Computed values

Formula	Space group	Method	Result
Sc5AgIn6	Immm	r2SCAN	largest sphere-integrated spin magnetic moment 0.44 μB
Tl3YPu2S6	C2/m, no. 12	r2SCAN+rVV10	largest sphere-integrated spin magnetic moment 4.72 μB
Mn5Co2	R-3m, no. 166	r2SCAN	largest sphere-integrated spin magnetic moment 3.48 μB
SrCrF5	C2/c, no. 15	r2SCAN+U	largest sphere-integrated spin magnetic moment 2.37 μB; avg. spin splitting (VBM − 1 eV to VBM) 0.011 eV; mean spin splitting ⟨ΔEs⟩ of the empty bands (lowest 1 eV) 0.002 eV; energy of the lowest competing magnetic order relative to the lowest altermagnetic order 0.0 meV per magnetic atom
CoPdPt2O6	Cmmm, no. 65	r2SCAN+U	largest sphere-integrated spin magnetic moment 2.66 μB
GdBiCu2O2S2	P4mm, no. 99	r2SCAN	largest sphere-integrated spin magnetic moment 6.85 μB
TaFeRuZn	F-43m	r2SCAN	largest sphere-integrated spin magnetic moment 2.18 μB
SrMnSbF	P4/nmm, no. 129	r2SCAN	largest sphere-integrated spin magnetic moment 4.12 μB
Ba2Ni2US5	C2/m	r2SCAN	largest sphere-integrated spin magnetic moment 1.82 μB
Zr2Fe3Si4	Cmce, no. 64	r2SCAN	largest sphere-integrated spin magnetic moment 2.05 μB; energy of the lowest competing magnetic order relative to the lowest altermagnetic order -36 meV per magnetic atom
Ac3Cu2CmO8	P4mm, no. 99	r2SCAN+U	largest sphere-integrated spin magnetic moment 6.33 μB
CuFeV2O7	C2, no. 5	r2SCAN+U	largest sphere-integrated spin magnetic moment 3.94 μB